DFT results

* KNd2NbO6 (011) (space group P21/c), against: TiO2: band alignment (HSE06, as a correction to r²SCAN+rVV10) (remark: about 0.7 eV less on a face of like energy; 4f levels left out) barrier for electrons from rutile TiO2 by HSE06 at the most stable face 5.42 eV
* Zn2TeCl3 (10-2) (space group P21/c), against: TiO2: band alignment (HSE06, as a correction to r²SCAN+rVV10) barrier for electrons from rutile TiO2 by HSE06 at the most stable face 0.87 eV, barrier for holes from rutile TiO2 by HSE06 -0.79 eV, limiting barrier from rutile TiO2 by HSE06 -0.79 eV